compound	case	method	remark	result
pair of neutral Ca and Zr atoms in vacuum	lowest electronic state found, spin-unrestricted	scalar-relativistic r2SCAN	-	excess of α over β electrons at an interatomic distance of 0.25 Å 2; excess of α over β electrons at an interatomic distance of 0.3 Å 4; excess of α over β electrons at an interatomic distance of 0.35 Å 2; excess of α over β electrons at an interatomic distance of 0.4 Å 2; excess of α over β electrons at an interatomic distance of 0.45 Å 2; excess of α over β electrons at an interatomic distance of 0.5 Å 2
the gas-phase dissociation SiPhCl2⁺ → SiCl2 + Ph⁺	-	ωB97M-V//ωB97X-D3(BJ)	not checked against measurements	dissociation energy at 0 K 3.72 eV
second transition state in the aqueous cleavage of the Si-H bond of SiF3-H by HF2⁻	3 further explicit waters, etchant at 1 mol/L, associative path; at this point: Si-F forms and 2 H transfers	ωB97M-V/SMD//B3LYP-D4	-	Wiberg bond order between the central Si and the leaving H 0.80; central Si atomic charge (IAO) 1.78 e; net atomic charge of the leaving H from IAO population analysis -0.29 e; forming-bond Si–F Wiberg index 0.18
amorphous gallium-zinc oxide (2:1 Ga:Zn)	Ga atom (bonded to 4 O at 1.82 to 1.86 Å), defect-free, quenched sample 2	LAK on r2SCAN geometries	such values missed their lab check; a learned potential made the glass	NQCC C_Q for Ga-71 7.4 MHz
amorphous SiO2 on an amorphous InGaZnO4 substrate	O atom (bonded to 2 Ga at 1.81 to 1.82 Å with an angle of 112°; 1.8 Å from the defect's centre; 3.9 Å into the amorphous InGaZnO4 from the interface) at a Ga vacancy with added H (charge +1; spin moment 1 μB; 2.8 Å into the amorphous InGaZnO4 from the interface) in a stack	HSE06 ΔSCF	atoms' shifts narrowly missed their lab check; one small model of the interface; the mean of any spin-split line; includes a wider rearrangement of the stack	O 1s core-level shift relative to the same atom in the defect-free structure -1.15 eV
gaseous PtH	name: platinum monohydride	r2SCAN-D4//ωB97X-D3(BJ)	not checked against measurements	vertical IE 9.37 eV
gaseous Zn(iBu)	name: isobutylzinc	ωB97M-V without VV10//ωB97X-D3(BJ)	not checked against measurements	average static electronic dipole polarizability 13.8 Å^3
a-WO3 with 4.1 OH/nm² (W native oxide model)	butanethiol adsorbed, 1.46 nm² cell, gas at 10 Pa	transition-state theory on ωB97M-V//r2SCAN+rVV10	not checked against measurements; one patch of a glass that a learned potential made	log₁₀ of the equilibrium fractional surface coverage of the undissociated molecule at 250 °C, reactions excluded -5.7